Computed values

formula; space group; method; remark; formation energy referenced to the Fm3̄m phases of CeO₂ and HfO₂ [meV per atom]
cerium hafnium oxide (CeHf₃O₈); #221; DFT-PBE; doubtful: the cell and its end members may not have kept one structure; 52.77
CeHfO4; P4/mmm; HSEsol; doubtful: it includes the strain energy of another functional's geometry; 62.94